DFT results

With ωB97M-V//ωB97X-D3(BJ), we obtain for gaseous BiBr2 (name: bismuth dibromide) a weight of Bi-centered 6p orbitals in the relaxed anion's excess-electron orbital of 81 %, a weight of Br-centered 4p orbitals in the relaxed anion's excess-electron orbital of 17 % and an excess-electron orbital RMS radius (optimised anion) of 2.0 Å.